Computed values

Crystal	Symmetry	Theory	Shear modulus [GPa]	Young's modulus [GPa]
Sr2PtGe	P21/m, No. 11	r2SCAN+rVV10	18	49